Computed values

silicon carbide (F-43m), Ga on Si's site at the C core of the 90° Shockley partial, Burgers vector 1/6⟨112⟩, line along ⟨110⟩, glide plane (111), core structure: glide set, with the double-period reconstruction, one defect per 12.3 Å of line; DFT (r2SCAN); nearest-neighbor distance of Ga in bulk, q = -1: 2.00 Å; Löwdin charge of Ga in the bulk, charge state -1: 0.53 e
hafnium (P63/mmc), Ga on Hf's site at the I2 stacking fault on (0001); DFT (r2SCAN); nearest-neighbour distance of Ga at the site closest to the fault plane: 3.098 Å; dNN(Ga) far from the fault: 3.075 Å; defect relaxation volume away from the fault, in the bulk-like region: -8.4 Å3
tantalum (Im-3m), Ga on Ta's site at the 1/2⟨111⟩ 71° mixed dislocation, b = 1/2⟨111⟩, ξ ∥ ⟨111⟩, (110) glide plane, defect repeated periodically every 8.5 Å along the line; DFT (PBEsol); shortest interatomic distance to Ga at the core: 2.58 Å; Löwdin atomic charge of Ga at the dislocation core: -0.76 e; separation between the most favourable binding site and the centre of the dislocation core: 1.4 Å; excess Voronoi cell volume at its preferred segregation site in the solute-free core: -4.4 %
silicon (Fd-3m), Ga on Si's site at the perfect 60° dislocation, Burgers vector 1/2⟨110⟩, line along ⟨110⟩, glide plane (111), core structure: glide set, with a 5/7 ring and its core atoms paired along the line, one defect per 15.4 Å of line; DFT (r2SCAN); nearest-neighbor distance of Ga in bulk, q = -1: 2.38 Å; Löwdin charge of Ga in the bulk, charge state -1: -0.26 e